Computed values

gas-phase protolysis Ti(N(CH3)2)2Cl2 + HI → Ti(N(CH3)2)2ClI + HCl; ωB97X-D3(BJ); length of the reacting Ti–Cl bond in the first reactant: 2.23 Å; Mayer bond order (MBO) of the reactive Ti–Cl bond in the first reactant: 1.03; Hirshfeld partial charge on the Ti atom of the first reactant: 0.45 e; d(H–I) of the reacting bond in the second reactant: 1.61 Å; Mayer bond order in reactant 2 of the H–I bond involved in the reaction: 0.99
TiCl₄ + GeH₂ → Ti(GeH₂Cl)Cl₃ (insertion, gas phase); ωB97X-D3(BJ); length of the reacting Ti–Cl bond in the first reactant: 2.16 Å; Mayer bond order (MBO) of the reactive Ti–Cl bond in the first reactant: 1.20; Hirshfeld partial charge on the Ti atom of the first reactant: 0.42 e
gas-phase protolysis TiCpCl3 + HCl → TiCl4 + CpH; ωB97X-D3(BJ); Ti-Cl bond length in the first product (bond formed by the reaction): 2.16 Å; Ti-Cl Mayer BO (bond formed, product 1): 1.20; Hirshfeld charge of Ti in the first product: 0.42 e; length of the newly formed H–C bond in the second product: 1.11 Å; MBO of the newly formed H–C bond in product 2: 0.92